ZnIn$_{2}$SnP$_{4}$ (I$\bar{4}$) by r²SCAN+rVV10 => bulk modulus B$_{0}$ 73 GPa